DFT results

| formula | symmetry | case | functional | remark | result |
|---|---|---|---|---|---|
| tetragonal Ca₄Bi₂O | I4/mmm | As substituting for Bi, substituted fraction x = 1/10 | r2SCAN+SOC | - | substitution energy -0.79 eV |
| orthorhombic AgSn₅Sb₄ | Fmmm | In substituting for Sn (next to 1 Ag and 5 Sb), substituted fraction x = 1/15 | r2SCAN+D3(BJ)-ATM | - | density of states within about 0.4 eV of the Fermi level 0.445 states/eV per atom |
| Sb₂S₃ (antimony(III) sulfide) | - | neutral S vacancy (site 2 of 3) in a sheet, S-rich limit, 30-atom supercell | SOGGA | doubtful: it includes the strain energy of another functional's geometry | defect formation energy 1.02 eV |
| triclinic Sr₂IrBiO₆ | P-1 | - | DFT (PBEsol) | not the ground state | net moment 0.11 μB/atom |